At the r²SCAN level, ordered Y2Se1.5S1.5 (R32, no. 155) shows a net magnetic moment of 0.0 μB per atom. According to PBEsol with the coupling to phonons, Th2Ag2TlPb (P3m1) has a Sommerfeld coefficient γ of 11.30 mJ/(mol K²). At the r²SCAN level, Ba2HfS4 (I4/mmm) shows a net magnetic moment of 0.0 μB per atom. According to r²SCAN, HoMgAu (P-62m) has a formation energy of -0.7 eV per atom. According to r²SCAN, BaZrGe3O9 (P-6c2) has a largest coupling of a longitudinal thickness vibration of 0.0 %, a largest longitudinal piezoelectric strain coefficient of 0.6 pC/N, a largest longitudinal piezoelectric stress coefficient of 0.05 C/m², a largest transverse coefficient e31,f of a clamped film of 0.07 C/m², a largest longitudinal piezoelectric voltage coefficient of 7.3 mV m/N and a largest harvesting figure e31,f²/ε of 0.1 GPa. According to r²SCAN, half-Heusler MgCuSb (F-43m) has a share of sunlight that a flat surface absorbs of 57 %, a plasmonic quality −ε1/ε2 at 633 nm of 0.00, a reflectance at 633 nm of 44 %, a transmittance of daylight through a film 10 nm thick of 24 %, a contrast of the reflectance between polarisations at 633 nm of 0 points and a ratio of the second-greatest to the greatest of the three principal plasma energies of 1. According to r²SCAN, delafossite LaCuO2 (R-3m, no. 166) has a density of 5.38 g/cm³, an energy above competing phases of 19 meV/atom and a cohesive energy of 5.87 eV/atom. At the GGA-PBEsol level, Ni5Be4Si3 (R-3m, no. 166) shows a volume of 10 Å³ per atom. At the r²SCAN with spin-orbit coupling level, Mg2HgSb2 (P3m1) shows an inversion energy by r2SCAN (negative if inverted) of 0.25 eV. According to r²SCAN, Reuss's bound at 300 K, ErMgGa (P-62m) has a Reuss bulk modulus at 300 K by r2SCAN of 64.1 GPa. At the LDA level, RaTeCl6 (R-3m, no. 166) shows a depth of absorption at 30.4 nm by TDDFT of 89.0 nm, a depth of absorption at 58.4 nm by TDDFT of 10.3 nm, a reflectance at 30.4 nm by TDDFT of 0.23 %, a reflectance at 58.4 nm by TDDFT of 12.0 % and a depth of absorption at 30.4 nm over that at 58.4 nm of 8.6. At the HSE06 with spin-orbit coupling level, AgBi(CO3)2 (R-3) shows a computed band gap of 3.7 eV. At the r²SCAN+rVV10 level, CaSiH6 (R-3m, no. 166) shows a net magnetic moment of 0.0 μB per atom. At the r²SCAN+D3 level, Lu2PtH2Se (P-6m2) shows a density of 11.40 g/cm³. At the r²SCAN level, La2MgZrO6 (R-3, no. 148) shows a formation energy of -3.6 eV per atom. According to r²SCAN, RbNa2HF2 (I-4m2, no. 119) has a computed band gap of 4.5 eV.